Task: estimate the HSE result for cubic Ba2GdPaO6 [Fm-3m, no. 225].
Answer: calculated band-gap energy 5.26 eV

Q: What does r²SCAN give for tetragonal Hf3Ni4Sb2As2 [I-42m, no. 121]?
A: The bulk modulus divided by modulus of rigidity is 1.82, the compressional wave velocity is 4.80 km s⁻¹, the shear sound velocity is 2.70 km s⁻¹, the average elastic wave velocity v_m is 3.00 km s⁻¹, the Debye temperature T_D is 338 K and the κ_min is 0.81 W/(m·K).

Q: What does r²SCAN give for monoclinic Ca2Au3Ge2 [C2/m, no. 12]?
A: The formation energy from the elements is -0.58 eV per atom.

Task: estimate the r²SCAN result for tetragonal Sr2Pd4AgIn3 [P-4m2, no. 115].
Answer: ρλ along the worst axis 23.3 ×10⁻¹⁶ Ω m²

Q: What does r²SCAN give for cubic CdO [Fm-3m, no. 225]?
A: The bulk elastic modulus is 149 GPa.
Experiment gives it a bulk modulus of 148 GPa (monteponite, isothermal).

Q: What does r²SCAN give for orthorhombic MgPt3O6 [Cmmm, no. 65]?
A: The magnesium electric field gradient (V_zz) is 1.95 ×10²¹ V/m², the electric field gradient asymmetry η at the magnesium nucleus is 0.36, the magnitude of the Mg quadrupole coupling constant is 9.40 MHz and the highest NQR transition frequency for Mg is 2.75 MHz.

Task: estimate the r²SCAN result for orthorhombic TaNbMo2B4 [Amm2, no. 38].
Answer: 5d orbital population per Ta atom (occupied states) 3.9, centroid of the occupied Ta 5d PDOS (E_F = 0) -3.82 eV, 4d orbital population per Nb atom (occupied states) 4.1, centroid of the occupied Nb 4d PDOS (E_F = 0) -3.68 eV, 4d orbital population per Mo atom (occupied states) 5.1 and centroid of the occupied Mo 4d PDOS (E_F = 0) -3.58 eV

Q: What does r²SCAN give for VWMo2 [Fm-3m]?
A: The elastic modulus c11 is 478 GPa, the elastic modulus c12 is 164 GPa and the elastic modulus c44 is 94.1 GPa.

Q: What does r²SCAN give for tetragonal Pt2Ga2Bi [I4/mmm, no. 139]?
A: The width of the hyperbolic region is 0.00 eV and the ⟨ε_2^inter⟩ (800–2500 nm) is 41.

Task: estimate the r²SCAN result for tetragonal YCoSb2 [P4/nmm, no. 129].
Answer: cell volume per atom 22.3 Å³/atom

Task: estimate the r²SCAN result for tetragonal TmRh2Ge2 [I4/mmm, no. 139].
Answer: cell volume per atom 17.1 Å³/atom

Task: estimate the r²SCAN result for SrPd3Ge2 [Imma].
Answer: average Sr Bader charge 1.41 e, average Pd Bader charge -0.52 e and average Ge Bader charge 0.08 e